First-principles data

Calculations on NbSn3S2Se6 (P2/m) (-1% uniaxial strain along [001]) with rev-vdW-DF2 yield a calculated electronic band gap of 0.0 eV.
Calculations on Zr2MoGe2 (P4/mbm) with vdW-DF3-opt1 (remark: doubtful: the k-mesh, or the interpolation on it, may be too coarse) yield a density of states N(E) averaged over approximately EF ± 0.2 eV of 0.295 states/eV per atom.
Calculations on HgN2 (C2/m) with HSEsol+SOC yield a calculated electronic band gap of 1.4 eV.
With optB88-vdW, we obtain for Nb4CoP (P4/mcc) a density of states N(E) averaged over approximately EF ± 0.4 eV of 0.917 states/eV per atom.